First-principles data

When a free-standing (001) film of 8 cation layers cut from polar orthorhombic (Pca21) Hf0.5Zr0.5O2 (polar axis c, Hf and Zr in alternate planes, with 1 × (OH⁻ added on the positive face and H⁺ added on the negative face) per 26 Å² cell) is calculated with r2SCAN+rVV10 (remark: not checked against measurements), the polar displacement in the middle of the film as a fraction of the bulk value, along the bulk displacement direction is 109 %, the abs. IP polar displacement, cations vs. anions, film center is 0.003 angstrom and the polar shift of the cation sublattice against the anion sublattice at the slab center, toward the positive face is 0.315 angstrom. We ran r2SCAN meta-GGA on a fluorine interstitial in zinc blende silicon carbide (in the q = -1 charge state) and found that its F–Si interatomic distance (4 closest Si neighbours) is 1.89 angstrom, its F–Si stretching force constant for the 4 nearest Si neighbors is 0.9 eV/Å², its F–C interatomic distance (6 closest C neighbours) is 2.28 angstrom and its F–C stretching force constant for the 6 nearest C neighbors is 8.1 eV/Å². We ran transition-state theory on ωB97M(2)//PBE0-D3(BJ) on the gas-phase reaction Bi(OtBu)3 + HF → BiF(OtBu)2 + tBuOH (remark: not checked against measurements; the reactants first form a complex; the barrier from the reactants' complex may be much higher) and found that its base-10 logarithm of the per-molecule reaction rate in s⁻¹ at 200 °C and p(co-reactant) = 100 Pa is 5.8, its base-10 logarithm of the per-molecule reaction rate in s⁻¹ at 300 °C and p(co-reactant) = 100 Pa is 5.2 and its base-10 logarithm of the per-molecule reaction rate in s⁻¹ at 400 °C and p(co-reactant) = 100 Pa is 4.7. We ran r2SCAN+rVV10 on α-quartz SiO2(0001) with 9.7 geminal silanols per nm², after adsorbing 0.7 HF per nm² (1.44 nm² cell) and found that its ΔE_vac vs. the unmodified surface (referenced to the potential deep in the slab) is -0.26 eV. We ran ωB97X-D3(BJ) on gaseous AlH(NEtMe)⁻ (singlet, anion of: (ethylmethylamido)hydridoaluminium) and found that its center-to-ligand Al-H separation is 1.704 angstrom, its r(Al-N) is 1.869 angstrom and its angle between the Al–H and Al–N bonds is 96 degrees. When Cu on Li's site in ferroelectric LiNbO3 (R3c) is calculated with HSE06 hybrid DFT, the nearest-neighbor Cu-O distance (charge state +1) is 2.00 angstrom, the distance of the Cu atom from the lattice site, charge +1 is 0.11 angstrom, the nearest-neighbor Cu-O distance (charge state 0) is 2.00 angstrom and the distance of the Cu atom from the lattice site, charge 0 is 0.61 angstrom. We ran PBEsol ΔSCF on r2SCAN+rVV10 geometries on an N atom (bonded to 2 C) of intact adsorbed 1,2,4-triazole on Ru(0001) slab with an ordered (2×2) overlayer of O adatoms in threefold hcp positions (¼ monolayer) (0.99 nm⁻² coverage) (remark: not checked against measurements) and found that its core-level N 1s binding-energy shift (relative to N bonded to 2 C in gaseous triazole, after adding the adsorbate-free surface's work function) is -0.99 eV. When gaseous ZnEt2 (name: diethylzinc (DEZ)) is calculated with B2GP-PLYP-D3(BJ)//ωB97X-D3(BJ), the VIE is 8.59 eV. When the reaction MoCl5 → MoCl4* + Cl* at a full inhibitor layer of trimethoxy(phenyl)silane (bound by SiPh(OMe)3 → SiC8H11O2* + CH3O*; 1.1 per nm²), less one molecule per cell, on bare TiN(100) surface (surface cell area 1.78 nm², p = 10 Pa) is calculated with transition-state theory on r2SCAN+rVV10 (remark: not checked against measurements; the product can fall back, so it assumes a further step that takes 1 s; with estimated vibrations), the log10(r_net / s⁻¹) per site at 250 °C, competing reactions neglected is 1.3, the log10(r_net / s⁻¹) per site at 400 °C, competing reactions neglected is 1.1 and the log10(r_net / s⁻¹) per site at 550 °C, competing reactions neglected is 1.0. When the first transition state in the aqueous cleavage of the In-P bond of In(OH)2(H2O)-PH2 (a cluster model of InP) by HF (3 further explicit waters, etchant at 1 mol/L, a path on which the metal first binds the new group; at this point: H transfer) is calculated with B3LYP-D4/C-PCM, the In–P distance to the leaving group is 2.534 angstrom and the abs(ν_imag) is 750 cm^-1. We ran r2SCAN+rVV10 on the reaction OH* + PhPO3H2 → C6H6O3P* + H2O (PhPO3H2 = phenylphosphonic acid) on amorphous HfO2 with 6.7 OH per nm² (1.19 nm² cell) (remark: one patch of a glass that a learned potential made; other bonds change too) and found that its interatomic distance across the newly formed Hf–O bond in the relaxed product is 2.29 angstrom. When perovskite LaScO3 ((111) film at 0% biaxial strain, space group P21/c, pseudocubic axes a ≤ b ≤ c, single domain at 0 K and fixed strain) is calculated with DFT-LDA (remark: not checked against measurements; functionals give different space groups), the smallest principal static dielectric constant εs,min is 28.8, the middle eigenvalue of ε_static is 30.7 and the largest principal static dielectric constant is 31.5.